Calculated properties

With GGA-PBE, we obtain for a neutral H interstitial in MgZn3Te4 (P-43m) (32-atom cell) (remark: doubtful) a total spin moment per cell of 0.498 Bohr magnetons and a maximum site-projected spin moment of 0.122 Bohr magnetons. Calculations on Hf₂CN (Pmmn, No. 59) with GGA-PBEsol yield a density of electronic states g(E) within roughly 0.2 eV on either side of the Fermi level of 0.188 states/eV per atom.